Computed values

With r2SCAN+rVV10, we obtain for one hydrogen atom on suspended monolayer 1H-MoS2 with a single top-side sulfur vacancy (at the transition state for passing through) a membrane deformation energy of 0.36 eV, a net spin magnetisation of 1 μ_B, a max. antiparallel local moment (PAW sphere, absolute value) of 0.15 μ_B and a m_max in the PAW sphere of 0.56 μ_B.

With r2SCAN+rVV10, we obtain for an individual Si atom on a defect-free, free-standing trigonal prismatic (1H) WSe2 monolayer (at the transition state for passing through) (remark: bonds of the sheet break open; new bonds form within the sheet) a membrane deformation energy of 5.79 eV and a net spin magnetisation of 0.00 μ_B.